First-principles data

A F(O)-Hf(Si) pair in α-quartz silicon(IV) oxide (space group P3221, no. 154) (total magnetic moment 1 μB for q = 0 and 0 μB for q = -1, metastable configuration at q = -1) was studied in HSE06 + one-dimensional multiphonon theory (remark: it has rearranged away from the named sites; one charge is never the lowest (negative U); one vibration describes it poorly; such values missed their lab check badly, and real capture can be far faster), where its direct non-radiative multiphonon capture cross-section for electrons at 300 K, defect initially in charge state 0 equals 6.1e-16 cm², its direct non-radiative multiphonon capture cross-section for electrons at 150 K, defect initially in charge state 0 equals 3.1e-16 cm², its direct non-radiative multiphonon capture cross-section for electrons at 450 K, defect initially in charge state 0 equals 1.1e-15 cm², its direct multiphonon rate coefficient for electron capture at T = 300 K into the defect with initial charge q = 0 equals 1e-08 cm³/s and its local Arrhenius activation energy of the electron-capture cross-section σ_n at about 300 K, trap charge 0 before capture equals 0.04 eV.
Al on Si's site next to Mg on Si's site in 4H-SiC (space group P63mc) (4H polytype, charge 0, spin 3/2, on the hexagonal site of Si and the quasi-cubic site of Si, about Cs symmetry, nucleus: C with 3 Si at 1.85 Å and 1 Al at 1.99 Å, 3.03 Å from the atom with the most spin) was studied in r²SCAN on HSE06 geometries, where its local spin population from Voronoi analysis equals 0.078 electrons.
Within LAK on r²SCAN geometries, a Zn atom (bonded to 4 O; 3.95 Å from the defect) at an O vacancy (charge 0; the missing O was bonded to 1 Ga and 3 Zn; nearest metals Zn at 1.4 Å, Zn at 1.8 Å, Zn at 1.9 Å, Ga at 3.0 Å and Zn at 3.4 Å) in amorphous Ga-Zn oxide (Ga:Zn = 1:5) (remark: such values missed their lab check; a learned potential made the glass; includes a lasting rearrangement of the glass) is found to have a nuclear quadrupole coupling constant C_Q of ⁶⁷Zn of 31.7 MHz.
gaseous GeMe3(NEt2) (name: (diethylamino)trimethylgermane) was studied in G0W0@ωB97X-D3(BJ)//ωB97X-D3(BJ) (remark: not checked against measurements), where its ionization energy of occupied level 15, counted from the highest, degenerate levels grouped equals 20.6 eV, its ionization energy of occupied level 16, counted from the highest, degenerate levels grouped equals 21.9 eV, its ionization energy of occupied level 17, counted from the highest, degenerate levels grouped equals 22.5 eV, its ionization energy of occupied level 18, counted from the highest, degenerate levels grouped equals 22.9 eV, its ionization energy of occupied level 19, counted from the highest, degenerate levels grouped equals 24.1 eV and its ionization energy of occupied level 20, counted from the highest, degenerate levels grouped equals 27.2 eV.